Calculated properties

| formula | case | method | remark | relaxation volume (charge +1, Fermi level at the valence band top) [Å³] | relaxation volume (charge +1, Fermi level at the conduction band bottom) [Å³] |
|---|---|---|---|---|---|
| cubic scandia | In at an interstitial site (In_i), in the lowest form on its migration path | PBEsol | a rival form or path lies close; not checked against measurements | 17.8 | 18.8 |